First-principles data

| Crystal | Symmetry | Case | Functional | Remark | Result |
|---|---|---|---|---|---|
| monoclinic HfO<sub>2</sub> | - | substitutional Mo impurity at the Hf site, q = +2 | DFT-r2SCAN | - | on-site IFC of Mo (softest axis) 32.4 eV/Å²; on-site force constant of Mo along the intermediate principal axis 34.5 eV/Å²; largest eigenvalue of the on-site force-constant matrix of Mo 36.5 eV/Å² |
| Y impurity replacing Hf at the 180° DW on (010) in the polar o-phase (Pca2_1) of Hf<sub>0.5</sub>Zr<sub>0.5</sub>O<sub>2</sub> | - | with the tetragonal pattern kept and the polar layers in register, cations ordered in planes that alternate along c, at +1% biaxial strain across the polar axis, charge -1, defect at (0, 0, 0) of the non-polar parent's cell, one defect per 53 Å² of wall, wall moving with oxygen staying in its cation tetrahedron | HSE06 on r²SCAN+rVV10 geometries | not checked against measurements; uncorrected for its images' field, which can attract the wall | E<sub>a</sub> for domain-wall motion past the defect (overall, easy direction) 0.276 eV; overall energy barrier for the domain wall to pass the defect, harder direction 0.280 eV |
| the aqueous cleavage of the Si-N bond of Si(NH2)3-N(SiH3)2 (a cluster model of silicon nitride) by HF2⁻ | - | 3 further explicit waters, etchant at 1 mol/L, associative path | ωB97M-V/SMD//B3LYP-D4 | this method missed its lab check; the change with temperature is unreliable; probably overstates the barrier, as another protonated group would leave first; ωB97M-V's Si-N barriers are far below those from measured etch rates | activation free energy at 80 °C (largest rise from the reactants or any earlier minimum) 88.3 kJ mol⁻¹; decadic logarithm of the Eyring–Polanyi rate per bond in s⁻¹ at 80 °C with etchant at 1 mol dm⁻³ -0.2 |
| reaction Ru(tmm)* + O* → Ru* + CH2C(CH2)CH2O* on Ru(10-11) | - | tmm: trimethylenemethane | harmonic transition-state theory on RPBE//rev-vdW-DF2 | the saddle is only one stage's, and another may be higher; DFT didn't follow the whole path | base-10 logarithm of the per-site forward rate constant in s⁻¹ at 200 °C and unit coverages -9.8; base-10 logarithm of the per-site forward rate constant in s⁻¹ at 300 °C and unit coverages -5.7; base-10 logarithm of the per-site forward rate constant in s⁻¹ at 400 °C and unit coverages -2.8; common logarithm of the rate constant of the back reaction in s⁻¹ per site, at 300 °C and unit coverages 4.9 |
| insertion SiH(CH<sub>3</sub>)<sub>3</sub>(g) + SiHCl(g) → CH<sub>3</sub>Si(CH<sub>3</sub>)<sub>2</sub>SiH<sub>2</sub>Cl(g) | - | - | PW6B95-D3(BJ)//ωB97X-D3(BJ) | the same calculation in ωB97M-V missed its lab check on activation energies | ΔH‡ (298 K, singlet path, vs. separated reactants) -25.4 kJ mol⁻¹ |
| Os<sub>8</sub>Y<sub>3</sub>B<sub>6</sub> | Fmmm, orthorhombic | r2SCAN-relaxed structure, a < b < c | DFT-PBEsol | - | mean Fermi velocity v<sub>F</sub> 2.85 ×10⁵ m/s |
| amorphous Ga-Zn oxide (Ga:Zn = 5:1) | - | O atom (bonded to 3 Ga; 2.89 Å from the defect) at an O vacancy holding one H (charge -1; as H on metal; the missing O was bonded to 3 Ga; nearest metals Ga at 1.5 Å, Ga at 1.7 Å, Ga at 1.9 Å, Ga at 3.3 Å and Ga at 3.5 Å) | DFT-r2SCAN | such values missed their lab check; a learned potential made the glass; metals trap two of the electrons, and in HSE06 such forms are almost never as stable as charge +1 | nuclear quadrupole coupling constant C_Q of ¹⁷O 4.83 MHz; EFG asymmetry parameter η 0.47 |
| overlayer of Cl atoms on HfSi(210) (Si termination, b < c < a) | - | periodic surface cell of 1.07 square nanometres | rev-vdW-DF2 | not checked against measurements; at best metastable in rev-vdW-DF2 | mean formation energy per adsorbate at 11.2 per nm², against Cl<sub>2</sub>(g) -1.82 eV; mean formation energy per adsorbate at 12.2 per nm², against Cl<sub>2</sub>(g) -1.69 eV |
| β-Si<sub>3</sub>N<sub>4</sub> (0001) facet functionalized with NH<sub>2</sub> at 6.0/nm² and NH at 6.0/nm² | - | C atom (bonded to 3 H and C; one of 2 alike) of intact adsorbed AlMe2(OiPr), areal coverage of 0.67 per square nanometer | r²SCAN ΔSCF on r²SCAN+rVV10 geometries | not checked against measurements | shift in carbon 1s binding energy from that of carbon bonded to 3 H and one C in gaseous dimethylaluminium isopropoxide -1.83 eV; initial-state part of the C 1s shift (relative to C bonded to 3 H and C in gaseous AlMe2(OiPr)) -0.78 eV; final-state (screening) part of the C 1s shift (relative to C bonded to 3 H and C in gaseous AlMe2(OiPr)) -1.05 eV |
| rutile TiO2 with 1 Al for Ti and 1 interstitial Li in 8 formula units | - | lowest arrangement found, stress-free, space group P1, the ideal rutile cell's axes a ≤ b | DFT (LDA) | not checked against measurements | a-axis lattice constant 4.512 Å; lattice constant b 4.632 Å; c-axis lattice constant 2.896 Å; cell volume per formula unit 30.27 Å3; maximum deviation of the cell angles from 90° 0.3 degrees |
| amorphous In-Zn-O with In:Zn = 5:1 | - | O atom (bonded to 4 In at 2.15 to 2.33 Å), melt-quench model no. 1, without defects | LAK on r²SCAN geometries | such values missed their lab check; a learned potential made the glass | nuclear quadrupole coupling constant C_Q of ¹⁷O -2.38 MHz |
| AlRu | Pm-3m, cubic | Ag solute, chemical-potential range limited by precipitation of the pure elements or by vacancies forming spontaneously, without other compounds as competing phases | optB86b-vdW on r²SCAN geometries | the same calculation in r2SCAN missed its lab check; this route is in doubt | equilibrium E<sub>a</sub> for Ru-vacancy-assisted diffusion from the ground-state site, Ru-rich 3.82 eV; activation energy for Al-vacancy-mediated diffusion at equilibrium under Ru-rich conditions, referenced to the most stable site 6.85 eV; activation energy for Ru-vacancy-mediated diffusion at equilibrium under Al-rich conditions, referenced to the most stable site 2.56 eV; equilibrium E<sub>a</sub> for Al-vacancy-assisted diffusion from the ground-state site, Al-rich 10.62 eV |
| the reaction Sc(acac)3* → Sc(acac)2* + acac* on Sc/Si-terminated ScSi(010) (axes c < a < b) | - | acac: acetylacetonate | r²SCAN+rVV10//rev-vdW-DF2 | this method puts whole depositions too far uphill; the program warned about an electronic state | ΔE<sub>rxn</sub> (species adsorbed separately) -0.88 eV |
| N_O in amorphous In-Zn oxide (In:Zn = 1:1) | - | O site originally coordinated by three Zn (1.93, 1.95, 2.18 Å) and one In (2.05 Å), E<sub>F</sub> at the CBM, relative to ½N<sub>2</sub> and ½O<sub>2</sub> | DFT-r2SCAN | a learned potential made the glass; not checked against measurements, and a related check on crystals missed; one site in one model | defect formation energy E^f[X^q] for q = +1 5.11 eV |
| single Mo atom adsorbed on bare Si(100) in the p(2×2) asymmetric-dimer reconstruction | - | - | HSE06//r²SCAN+rVV10 | the same calculation in r2SCAN+rVV10 missed its lab check on barriers; it lies within the top layers, so is no ordinary adatom; probably depends on the cell's size; assumes that the spin changes freely along the path | E<sub>d</sub> (hopping, easiest direction) 1.004 eV |
| interstitial C at the metastable form of the coincidence interface of tetragonal MoSi2(110) with O-terminated α-quartz SiO2(0001) | - | most stable interstitial site, one solute atom per 1.59 nm², matched at 9:7 surface cells, rotated by 19°, SiO2 strained by 4.4% and 4% | DFT-r2SCAN | not checked against measurements; an idealized interface, with no sites tried inside the SiO2; the partner has distorted; the clean interface may be only metastable; may not be fully relaxed; the host has moments that may be an artifact | ΔE for moving the solute from an interstitial site in bulk MoSi<sub>2</sub> to the segregation site (negative = downhill) -4.72 eV |
| the gas-phase dissociation SnMe3(CF3) → SnMe2(CF3) + CH3 | - | - | B2GP-PLYP-D3(BJ)//ωB97X-D3(BJ) | not checked against measurements | ΔE<sub>diss</sub>(0 K) 2.95 eV |
| appearance of H⁺ from gaseous SnH<sub>3</sub>Br under electron impact (co-products: SnH<sub>2</sub>Br + 2 e⁻) | - | - | B2GP-PLYP-D3(BJ)//ωB97X-D3(BJ) | not checked against measurements | thermochemical threshold at 0 K 16.62 eV |
| SiOCH model surface of methylated a-SiO<sub>2</sub> (2.8 Si-CH<sub>3</sub>/nm², 1.4 OH/nm²) | - | SiHCl3 adsorbed, 1.45 nm² periodic slab model | optB88-vdW//r²SCAN+rVV10 | not checked against measurements; one patch of a glass that a learned potential made; the slab may have a lower form | molecular ΔE<sub>ads</sub> (negative for binding) -0.65 eV |
| amorphous In-Ga-O with In:Ga = 3:1 | - | 18 Ga atoms, melt-quench model no. 2, without defects | DFT-r2SCAN | such values missed their lab check; a learned potential made the glass | mean absolute C_Q(⁷¹Ga) (all sites) 15.4 MHz; mean gallium-71 quadrupolar coupling magnitude C_Q for the 12 atoms with 4 oxygen nearest neighbours 16.4 MHz; mean gallium-71 quadrupolar coupling magnitude C_Q for the 6 atoms with 5 oxygen nearest neighbours 13.5 MHz |
| IrO<sub>2</sub>(a) → IrO(a) + O(a) on the Ir(211) facet | - | - | r²SCAN+rVV10//rev-vdW-DF2 | the same calculation in rev-vdW-DF2 missed its lab check | activation barrier relative to the adsorbed reactant 0.49 eV |
| Ti | P6<sub>3</sub>/mmc, hexagonal | aluminum atoms randomly occupying titanium lattice sites, N<sub>defects</sub>/N<sub>sites</sub> = 12.0/100 | DFT-PBEsol | - | typical nearest-neighbour Al–Al separation 2.83 Å; typical shortest Al–Ti distance for each Al atom 2.79 Å; typical nearest-neighbour Ti–Ti separation 2.80 Å |
| H-covered Si(001)-(2×1) with rebonded SB step edges, apart from the reacting sites | - | reaction GeH4(g) → GeH3* + H* (dissociative adsorption; GeH3 goes to the Ge atom and H to the Si atom) at two neighbouring rebonded atoms at a step's foot (bare Si and bare Ge), 4.73 nm² simulation cell | HSE06-D3(BJ)//r²SCAN+rVV10 | r2SCAN+rVV10 missed its lab check on barriers | E<sub>a</sub> from the adsorbed state 0.16 eV; ΔE‡ measured from the infinitely separated reactants -0.33 eV; activation energy for the back reaction 2.20 eV |
| hydroxylated monoclinic ZrO2(-111), with 4.5 bridging OH per nm² | - | Hf atom (in C7H11HfN; bonded to N and 5 C, and to 2 O of the surface) of the adsorbed product of the step O-H* + O-Hf(C5H5)(NMe2)2* → (O)2Hf(C5H5)(NMe2)* + HNMe2 (earlier: HfCp(NMe2)3 binds at O-H and loses NMe2 as HNMe2), coverage 0.75 per nm² | PBEsol ΔSCF on r²SCAN+rVV10 geometries | not checked against measurements; the product may have lower forms; less sure for a transition metal in a compound | Hf 4f7/2 XPS chemical shift relative to hafnium bonded to 3 N and 5 C in gaseous cyclopentadienyl tris(dimethylamino)hafnium 0.07 eV |
| a-InGaZnO<sub>4</sub> obtained at a quenching rate of 3 K ps⁻¹ | - | Ga atom (bonded to 4 O at 1.79 to 1.92 Å), melt-quench model no. 5, without defects | LAK on r²SCAN geometries | such values missed their lab check; a learned potential made the glass; the sign means little, as η is near 1 | ⁷¹Ga C_Q -25.5 MHz |
| the gas-phase reaction Al(CH3CH(CH2)CH3)2(MeCp) → Al(CH3CH(CH2)CH3)(MeCp)(CH3) + CH3CHCH2 | - | - | PBE0-D3(BJ) | the same calculation in ωB97M-V missed its lab check on main-group barriers; a bond opens before this saddle, over an unknown barrier | activation enthalpy at 298 K (one step) 169.5 kJ mol⁻¹; ΔS‡(298 K, 1 bar), single step -14 J/(mol K) |
| non-crystalline In–Ga–Zn oxide with [In]:[Ga]:[Zn] = 2:1:1 | - | O atom (of a hydroxyl; neighbours In at 2.20 Å (which has 5 O), In at 2.27 Å (6 O), In at 2.42 Å (6 O); H at 0.970 Å; 0.97 Å from the defect) at interstitial H (charge +1; as a hydroxyl; nearest metals In at 2.6 Å, In at 2.7 Å, In at 2.7 Å, Zn at 2.8 Å and Ga at 3.2 Å) | HSE06 on r²SCAN geometries | such values missed their lab check; a learned potential made the glass | nuclear quadrupole coupling constant C_Q of ¹⁷O -6.17 MHz; EFG asymmetry parameter η 0.87 |
| hydrogen interstitial (H_i) in a-In-Ga-Zn-O with In:Ga:Zn = 2:1:2 | - | averaged over sites | HISS | a learned potential made the glass; not checked against measurements | level depth E<sub>C</sub> − ε(+1/-1) with charge -1 limited to the hydride form -0.73 eV |
| an isolated pair of neutral Be and W atoms | - | lowest electronic state found, relative to the separate atoms | scalar-relativistic LDA | not checked against measurements; lacks spin-orbit coupling, which matters here | potential energy of interaction with the atoms 1.3 Å apart 8.320 eV; potential energy of interaction with the atoms 1.4 Å apart 4.997 eV; potential energy of interaction with the atoms 1.5 Å apart 2.765 eV; potential energy of interaction with the atoms 1.6 Å apart 1.255 eV; potential energy of interaction with the atoms 1.8 Å apart -0.334 eV; potential energy of interaction with the atoms 2 Å apart -1.608 eV |
| gaseous TaF⁻ | - | quartet, anion of: tantalum monofluoride | ωB97X-D3(BJ) | - | r(Ta-F) 1.929 Å |
| the gas-phase reaction WCl5 + Si(OCH3)(OSiH3)3 → W(CH3O)Cl4 + SiCl(OSiH3)3 | - | second reactant: a molecular model of a methoxy group; surface modeled: silica | transition-state theory with Eckart tunneling on PW6B95-D3(BJ)//ωB97X-D3(BJ) | not checked against measurements; strong spin-orbit coupling is left out | log10 k<sub>HPL</sub> at 100 °C (k in cm³/molecule/s) -20.4; log10 k<sub>HPL</sub> at 200 °C (k in cm³/molecule/s) -19.8; log10 k<sub>HPL</sub> at 300 °C (k in cm³/molecule/s) -19.3; log10 k<sub>HPL</sub> at 400 °C (k in cm³/molecule/s) -19.0 |
| dissociative electron attachment to gas-phase H<sub>2</sub>NO yielding O⁻ and NH<sub>2</sub> | - | - | B2GP-PLYP-D3(BJ)//ωB97X-D3(BJ) | not checked against measurements | thermochemical threshold at 0 K 2.33 eV |